Relaxed structures from a DFT study of interstitial H near the interface of HfO2 on GaN(0001)

They can include metastable forms and reference structures, such as a clean host or a free molecule. Learned potentials proposed many of the starting structures, and made any amorphous part.

A periodic cell (Ga150H9Hf72N150O146, charge -1), relaxed in HSE06:
527
Lattice="11.037 11.47 0 -11.92 11.47 0 0.3635 -0.1144 23.3649" pbc="T T T"
N -2.536 2.591 0.03
N 5.313 14.841 0.024
N 0.596 1.565 0.129
N 2.558 3.979 0.119
N -0.504 4.719 0.107
N -6.581 6.384 0.122
N 4.887 6.389 0.128
N -1.223 7.894 0.068
N -10.478 10.243 0.117
N 0.993 10.258 0.114
N -5.198 11.89 0.085
N 6.281 11.897 0.093
N -2.973 14.076 0.09
N -6.147 14.851 0.086
N 2.119 15.447 0.113
N -1.67 19.344 0.102
N -3.469 5.634 0.222
N 1.831 7.019 0.161
N -4.475 8.629 0.21
N 6.999 8.639 0.214
N -7.308 9.34 0.223
N 4.165 9.345 0.224
N 0.127 13.064 0.191
N -0.949 16.196 0.157
N 1.399 18.492 0.151
N -2.148 10.933 0.329
N 9.327 10.935 0.34
N -3.915 17.111 0.278
N -8.248 12.442 0.362
N 3.218 12.45 0.362
Ga 4.364 4.571 0.729
Ga 0.553 8.432 0.706
Ga -2.657 9.082 0.726
Ga 7.088 15.254 0.733
Ga 3.927 16.038 0.714
Ga 0.116 19.895 0.709
Ga -3.101 20.556 0.733
Ga -0.737 2.89 0.769
Ga 1.238 5.252 0.829
Ga -1.642 6.121 0.783
Ga -8.678 10.591 0.771
Ga 2.795 10.598 0.77
Ga -3.436 12.318 0.791
Ga 8.043 12.332 0.816
Ga -1.19 14.384 0.826
Ga -4.377 15.261 0.784
Ga 0.816 16.731 0.805
Ga -2.09 17.582 0.832
Ga 3.549 7.608 0.906
Ga -5.632 10.071 0.852
Ga 5.84 10.085 0.853
Ga -6.527 13.094 0.872
Ga 4.944 13.097 0.866
Ga -9.67 13.664 0.894
Ga 1.802 13.673 0.902
Ga 3.119 19.071 0.903
Ga -4.827 6.844 0.961
Ga -11.81 11.382 0.983
Ga -0.336 11.39 0.99
Ga -5.291 18.334 0.954
N -0.742 2.94 2.697
N 4.433 4.575 2.725
N -1.684 6.179 2.697
N 0.523 8.407 2.705
N -2.599 9.156 2.722
N 7.053 15.261 2.661
N 3.984 16.047 2.71
N 0.075 19.855 2.711
N -3.038 20.614 2.73
N 1.315 5.304 2.783
N 3.569 7.619 2.829
N -5.646 9.969 2.803
N 5.827 9.984 2.804
N -8.742 10.661 2.763
N 2.729 10.668 2.761
N -3.452 12.24 2.756
N 8.036 12.271 2.774
N -6.534 13.008 2.804
N 4.922 13.002 2.797
N -9.633 13.718 2.826
N 1.823 13.728 2.836
N -1.246 14.476 2.795
N -4.35 15.29 2.757
N 0.908 16.787 2.767
N -2.148 17.576 2.785
N 3.144 19.084 2.826
N -4.785 6.828 2.86
N 6.66 6.86 2.856
N -0.374 11.42 2.887
N -0.806 22.867 2.877
Ga 0.518 1.734 3.444
Ga -2.547 2.649 3.429
Ga 2.671 4.062 3.403
Ga -0.509 4.766 3.432
Ga -3.373 5.502 3.444
Ga 4.881 6.334 3.432
Ga 1.777 7.088 3.4
Ga -1.251 7.912 3.362
Ga -4.339 8.641 3.411
Ga 7.131 8.673 3.414
Ga -7.414 9.412 3.406
Ga 4.057 9.42 3.406
Ga -10.492 10.132 3.425
Ga 0.984 10.142 3.427
Ga -2.171 10.919 3.413
Ga 9.305 10.937 3.411
Ga -5.205 11.738 3.429
Ga 6.284 11.763 3.428
Ga -8.303 12.444 3.407
Ga 3.166 12.447 3.408
Ga -3.023 14.01 3.412
Ga -6.131 14.806 3.394
Ga 5.339 14.801 3.372
Ga 2.25 15.531 3.403
Ga -0.841 16.275 3.414
Ga -3.905 17.062 3.431
Ga 4.471 17.797 3.426
Ga 1.36 18.571 3.401
Ga -1.697 19.371 3.384
Ga 0.06 13.22 3.465
H -2.143 4.297 4.074
N -1.262 7.883 5.345
N 5.368 14.781 5.339
N 0.498 1.761 5.393
N 2.716 4.062 5.366
N -0.341 4.828 5.426
N -3.497 5.623 5.425
N 4.912 6.353 5.38
N 1.82 7.116 5.368
N 7.132 8.647 5.372
N -4.35 8.656 5.371
N -7.431 9.404 5.365
N 4.047 9.405 5.365
N 0.954 10.158 5.383
N -2.153 10.927 5.369
N 9.328 10.915 5.369
N -5.217 11.712 5.372
N 6.256 11.702 5.374
N -8.316 12.458 5.36
N 3.162 12.459 5.361
N 0.057 13.231 5.406
N 8.449 13.948 5.426
N -3.02 13.997 5.377
N -6.111 14.779 5.35
N 2.265 15.534 5.364
N -0.829 16.286 5.379
N -3.907 17.062 5.383
N 4.462 17.826 5.376
N 1.369 18.581 5.366
N -1.703 19.351 5.356
N 0.514 21.627 5.381
Ga 2.272 2.27 5.976
Ga -0.827 3.048 6.028
Ga -3.889 3.807 5.99
Ga 4.478 4.57 5.989
Ga 1.396 5.336 6.021
Ga -1.7 6.092 6.004
Ga -4.811 6.882 6.017
Ga 6.678 6.871 6.007
Ga 3.581 7.63 5.997
Ga 0.491 8.376 6.012
Ga -2.586 9.143 6.016
Ga 8.894 9.146 6.02
Ga -5.669 9.923 5.998
Ga 5.806 9.92 5.998
Ga -8.756 10.674 5.994
Ga 2.723 10.675 5.996
Ga -0.384 11.434 5.995
Ga 11.093 11.44 5.99
Ga -3.457 12.207 6.013
Ga 8.018 12.187 6.027
Ga -6.548 12.983 5.968
Ga 4.937 12.985 5.964
Ga 1.837 13.738 5.98
Ga -1.26 14.511 6.032
Ga -4.345 15.274 5.995
Ga 4.042 16.041 5.985
Ga 0.937 16.8 6.007
Ga -2.139 17.574 6.01
Ga 3.138 19.096 5.995
Ga 0.052 19.851 6.016
N 2.279 2.268 7.926
N 4.491 4.571 7.936
N -8.762 10.676 7.943
N 2.717 10.677 7.945
N 11.094 11.452 7.949
N -6.537 12.966 7.91
N 4.942 12.965 7.909
N 1.837 13.739 7.927
N -4.335 15.269 7.949
N 4.046 16.041 7.933
N -0.808 3.044 8.014
N 1.392 5.336 7.995
N -1.703 6.105 7.98
N -4.813 6.883 7.985
N 6.675 6.873 7.97
N 3.58 7.627 7.963
N 0.486 8.383 7.976
N -2.588 9.156 7.979
N 8.892 9.151 7.981
N -5.678 9.914 7.951
N 5.801 9.909 7.951
N -0.385 11.453 7.95
N -3.454 12.194 7.968
N 8.022 12.179 7.986
N -1.251 14.516 8.007
N 7.141 15.268 7.955
N 0.937 16.802 7.976
N -2.145 17.571 7.975
N 3.134 19.097 7.962
N 0.043 19.852 7.976
Ga 2.73 4.046 8.547
Ga -8.303 12.47 8.532
Ga 3.178 12.471 8.533
Ga -6.114 14.744 8.532
Ga 5.366 14.744 8.531
Ga 2.287 15.518 8.541
Ga 0.53 1.75 8.589
Ga -0.383 4.847 8.629
Ga -3.479 5.597 8.576
Ga 4.904 6.355 8.592
Ga 1.82 7.123 8.609
Ga -1.285 7.88 8.641
Ga -4.355 8.665 8.635
Ga 7.124 8.662 8.631
Ga -7.436 9.409 8.591
Ga 4.043 9.409 8.593
Ga 0.94 10.181 8.559
Ga -2.126 10.926 8.633
Ga 9.354 10.923 8.639
Ga -5.231 11.687 8.582
Ga 6.245 11.684 8.587
Ga 0.091 13.219 8.59
Ga -3.029 13.974 8.58
Ga 8.448 13.971 8.574
Ga -0.827 16.316 8.636
Ga -3.919 17.065 8.582
Ga 4.46 17.826 8.595
Ga 1.376 18.591 8.603
Ga -1.725 19.35 8.643
Ga 0.498 21.653 8.559
N 2.764 4.034 10.485
N -3.502 5.588 10.533
N -7.45 9.415 10.549
N 0.935 10.197 10.496
N -5.223 11.671 10.529
N 6.253 11.669 10.534
N -8.279 12.477 10.457
N 3.199 12.477 10.459
N -6.106 14.723 10.459
N 5.37 14.723 10.461
N 2.319 15.506 10.48
N -3.943 17.056 10.533
N 0.493 21.666 10.495
N 0.565 1.762 10.567
N -0.376 4.856 10.649
N 4.877 6.354 10.56
N 1.797 7.119 10.594
N -1.292 7.882 10.603
N -4.365 8.679 10.59
N 7.113 8.675 10.586
N 4.028 9.416 10.551
N -2.102 10.936 10.6
N 9.378 10.932 10.605
N 0.122 13.234 10.565
N -3.03 13.952 10.552
N 8.448 13.951 10.554
N -0.818 16.325 10.648
N 4.433 17.824 10.563
N 1.354 18.587 10.588
N -1.734 19.349 10.602
Ga -4.374 15.253 11.05
Ga 7.106 15.254 11.046
Ga 2.368 2.265 11.122
Ga -0.808 3.027 11.063
Ga 4.524 4.527 11.116
Ga 1.465 5.278 11.127
Ga -4.814 6.892 11.14
Ga 6.665 6.892 11.142
Ga 0.466 8.45 11.118
Ga -8.774 10.717 11.079
Ga 2.705 10.718 11.081
Ga 1.926 13.737 11.12
Ga -1.249 14.496 11.066
Ga 4.081 15.996 11.116
Ga 1.024 16.749 11.13
Ga 0.025 19.919 11.117
Ga 3.564 7.656 11.189
Ga -0.342 11.449 11.248
Ga 11.137 11.449 11.248
Ga -3.481 12.137 11.162
Ga 7.999 12.138 11.159
Ga -6.528 12.96 11.157
Ga 4.951 12.96 11.161
Ga 3.121 19.125 11.188
Ga -1.778 6.12 11.292
Ga -2.601 9.159 11.337
Ga 8.877 9.158 11.337
Ga -5.709 9.939 11.266
Ga 5.769 9.938 11.266
Ga -2.22 17.59 11.296
O -0.885 2.788 12.915
O 2.059 5.27 12.942
H 8.85 9.244 12.893
H -2.622 9.256 12.893
O -8.978 11.025 12.863
O 2.502 11.026 12.866
O -1.328 14.257 12.915
O -4.408 15.148 12.919
O 7.069 15.152 12.92
O -7.122 15.695 12.942
O 4.35 15.694 12.944
O 1.612 16.742 12.944
O 2.5 2.388 13.017
O -5.075 6.891 12.985
O 6.407 6.892 12.985
O 0.634 8.629 12.992
O -6.563 12.746 12.959
O 4.92 12.742 12.963
O 2.055 13.861 13.015
O 0.19 20.098 12.991
O 0.332 0.082 13.12
O -2.214 6.244 13.07
O 3.394 7.865 13.075
O -5.837 9.922 13.128
O 5.646 9.918 13.127
O -0.109 11.553 13.119
O -3.619 12.08 13.088
O 7.863 12.078 13.086
O -2.657 17.711 13.07
O 2.948 19.336 13.074
Hf 1.537 7.048 13.887
Hf -3.108 13.937 13.896
Hf 8.37 13.939 13.892
Hf 1.094 18.52 13.891
Hf 0.692 1.932 13.978
Hf 0.252 13.402 13.977
Hf -5.049 5.097 14.084
Hf -5.487 16.566 14.085
Hf -6.341 8.038 14.18
Hf 5.142 8.037 14.182
Hf -8.009 12.299 14.165
Hf 3.473 12.295 14.168
Hf 3.34 4.343 14.333
Hf -10.254 10.205 14.333
Hf 1.227 10.201 14.335
Hf 2.895 15.815 14.336
O 4.704 6.034 14.612
Hf -4.603 11.085 14.619
Hf 6.877 11.086 14.614
O 4.259 17.505 14.611
O -0.036 5.991 14.683
O -0.481 17.464 14.688
O -2.489 4.095 15.047
Hf -2.045 6.186 15.004
O -4.667 9.008 14.982
O 6.809 9.012 14.988
O -2.937 15.568 15.045
Hf -2.491 17.661 15.008
O -10.052 12.277 15.144
O 1.429 12.281 15.147
O 1.485 3.415 15.188
O -8.402 10.463 15.169
O 3.077 10.462 15.174
O 1.035 14.889 15.187
O -1.021 1.832 15.355
O 2.418 5.913 15.416
O -1.462 13.308 15.354
O 1.973 17.387 15.421
O 1.453 8.286 15.471
O -6.355 11.86 15.542
O 5.126 11.853 15.549
O -4.179 13.18 15.502
O 7.297 13.178 15.495
O -7.951 14.001 15.457
O 3.527 14 15.45
O 1.009 19.758 15.473
O -4.043 6.288 15.559
O -4.488 17.762 15.559
O -0.153 10.165 15.798
O -5.899 15.558 15.772
O 5.576 15.56 15.775
O -0.599 21.631 15.795
O -2.939 10.736 15.865
O 8.533 10.738 15.87
O -7.196 8.385 16.105
O 4.286 8.383 16.108
O -1.792 7.942 16.225
O -2.236 19.415 16.227
Hf 0.701 4.949 16.321
Hf 0.254 16.422 16.324
Hf -3.641 8.869 16.66
Hf 7.835 8.872 16.667
Hf -1.201 11.657 16.671
Hf 10.278 11.652 16.673
Hf -5.911 13.695 16.696
Hf 5.578 13.695 16.696
Hf -2.098 3.144 16.895
O -1.485 5.263 16.854
Hf -7.288 10.392 16.855
Hf 4.19 10.387 16.864
Hf -2.55 14.615 16.892
O -1.944 16.741 16.855
Hf 2.982 7.123 16.998
Hf 2.087 13.685 17.043
Hf 2.538 18.598 17.003
O -5.248 10.172 17.136
Hf -9.398 13.69 17.051
Hf 0 8.587 17.176
O 6.227 10.159 17.156
Hf -0.444 20.057 17.172
O 4.655 5.859 17.313
O 1.992 15.814 17.346
O 4.207 17.334 17.31
O 2.436 4.354 17.357
Hf -4.805 5.463 17.412
Hf -5.244 16.932 17.414
O 0.848 1.195 17.547
O 0.744 6.597 17.489
O 0.402 12.688 17.548
O 0.294 18.068 17.495
O -0.086 3.586 17.582
O -4.38 14.925 17.572
O 7.103 14.926 17.568
O -0.551 15.086 17.611
O -8.367 11.993 17.71
O 3.107 11.988 17.715
O -4.581 7.508 17.886
O 6.914 7.501 17.894
O 2.065 8.898 17.863
O 1.615 20.366 17.868
O -2.117 12.917 18.026
O 9.363 12.912 18.028
O -7.494 14.301 18.107
O 3.981 14.292 18.101
O -0.855 10.21 18.179
O -1.296 21.669 18.184
O -5.802 12.391 18.344
O 5.68 12.388 18.343
O -3.289 9.579 18.668
O 8.197 9.575 18.679
Hf 3.825 4.738 18.808
O -3.063 5.823 18.808
O -7.058 9.841 18.845
Hf 3.384 16.2 18.797
O -3.509 17.273 18.825
Hf -1.098 5.647 18.852
O 4.416 9.86 18.863
Hf -1.545 17.096 18.86
O 3.077 6.724 19.063
O -0.985 7.671 19.092
O 2.623 18.182 19.07
O -1.457 19.12 19.117
Hf 0.049 2.264 19.186
Hf -5.105 10.57 19.166
Hf 6.382 10.569 19.178
Hf -0.394 13.74 19.195
O -6.053 16.322 19.247
O 5.42 16.317 19.239
O 2.121 2.735 19.317
O 1.668 14.239 19.326
O -1.397 3.74 19.618
Hf -7.582 12.626 19.619
Hf 3.915 12.612 19.618
O -1.844 15.2 19.648
Hf -3.602 7.598 19.715
Hf -8.623 8.92 19.723
Hf 2.859 8.904 19.721
Hf -4.024 19.06 19.721
Hf -1.831 10.482 19.942
Hf 9.653 10.479 19.953
O -0.061 0.559 20.299
O -0.512 12.036 20.302
O -5.052 8.921 20.447
O 6.431 8.912 20.443
O -9.124 10.702 20.378
O 2.341 10.68 20.386
O -3.557 11.638 20.429
O 7.929 11.639 20.436
O -6.198 11.536 20.736
O 5.293 11.537 20.747
O -6.356 13.974 20.692
O 5.121 13.971 20.674
O 1.391 5.113 20.76
O 0.911 16.595 20.799
O 1.369 7.883 20.868
O 3.458 16.168 20.95
O 0.919 19.363 20.861
O 3.919 4.698 20.964
O -1.403 5.915 21.04
O -2.435 8.734 20.965
O -2.876 20.205 20.987
O -7.475 7.919 21.131
O 4.006 7.906 21.135
O -1.86 17.376 21.07
O -4.603 6.46 21.171
O -0.321 9.872 21.237
O 7.491 14.895 21.25
Hf -5.764 15.878 21.157
Hf 5.71 15.872 21.157
O -5.034 17.93 21.189
O 0.184 2.852 21.271
Hf -0.627 7.839 21.286
O 2.511 12.949 21.306
O -8.95 12.959 21.311
O -0.254 14.317 21.296
O -3.984 14.883 21.283
Hf -1.074 19.302 21.3
O -0.763 21.339 21.255
Hf 2.127 3.337 21.449
Hf 1.69 14.812 21.437
Hf 2.202 17.907 21.447
Hf 2.649 6.43 21.469
Hf -4.818 12.809 21.499
Hf 6.672 12.823 21.509
Hf -10.474 11.414 21.621
Hf 1.003 11.409 21.615
Hf -1.485 3.935 21.663
Hf -1.924 15.402 21.681
Hf -5.7 8.02 22.085
Hf 5.779 8.025 22.082
H -3.23 5.776 22.606
H -1.678 10.821 22.686
H 9.782 10.832 22.695
H -7.936 12.431 22.71
H 3.527 12.44 22.71
H -3.657 17.234 22.654
